Calculated properties

Within r²SCAN+rVV10, the band of the bend of CH bonded to two C and Hf (mixed with the C-C stretch of CH bonded to two C and Hf; the 4th highest in wavenumber of 6 such; 4 modes per cell) at the reacting site before the step O-Hf(C5H5)2Cl* + H2O → O-Hf(C5H5)2(OH)* + HCl (earlier: HfCp2Cl2 binds at O-H and loses Cl as HCl) on (101) surface of α-cristobalite SiO2 with 4.9 Q³ silanols/nm² (1.6 nm² cell) (remark: not checked against measurements) is found to have an IIR per cell (E ⊥ surface) of 43 km/mol.